Ge2STe [Cm], +2% biaxial strain in the (001) plane | r²SCAN | volume 25 Å³/atom
CdCl2-type MnCl2 | mBJ (remark: not the ground state) | electron effective mass 1.62 m_e
BaMnS3 [P63/mmc], spins alternating (0001) planes | r²SCAN | magnetic moment 0.0 μB/atom
cubic BaTiO3 [Pm-3m], at 4 GPa, started as Pm-3m | GGA-PBEsol | lattice constant a 3.942 Å | density 6.322 g/cm³ | mean distance to the nearest neighbour 2.134 Å | shortest distance from Ti to another atom 1.971 Å [experimental value: BaTiO3 (cubic perovskite, Pm-3m) at ambient pressure: a = 4.01 Å (just above 120 C), density = 6 g/cm³]
CsVI3 [P63/mmc], spins alternating (10-10) planes | r²SCAN | largest spin moment on one atom 2.680 μB | energy relative to the ferromagnetic start -0.07 meV per V atom [experimental value: CsVI3 (CsNiCl3 type, P63/mmc): ordered moment = 1.6 μB (for V, extrapolated to 0 K)]
CsLaNF [R3m], -1.5% uniaxial strain along [11-20] | GGA-PBE | energy relative to the unstrained cell 1.413 meV/atom | uniaxial stress, positive in tension -1.223 GPa
HfZrC2 [P4/mmm] | RPBE | calculated band gap 0.0 eV
VHf2NbO8 [Cmm2] | PET-OMat-S (machine-learned potential) | shear modulus (Hill average) 83.04 GPa | Young's modulus (Hill average) 219.0 GPa | Poisson's ratio (Hill average) 0.319 | longitudinal speed of sound in a polycrystal 6.612 km/s | transverse speed of sound in a polycrystal 3.412 km/s | elastic Debye temperature 494.1 K
SnSiO4 [Cmmm], +3% shear strain between [010] and [100] | PBE0@PBE | calculated smallest direct gap 4.762 eV
GeTe, 2D form, +1% biaxial strain in its plane | GGA-PBEsol | ionization potential 4.2 eV
In3AlP3Sb [Amm2] | PET-MAD-S 1.6 (machine-learned potential) | formation energy -0.4 eV/atom
tetragonal PbTiO3, +1.6% uniaxial strain along [110] | r²SCAN | lowest optical phonon at the zone centre (negative if imaginary) 86.07 cm⁻¹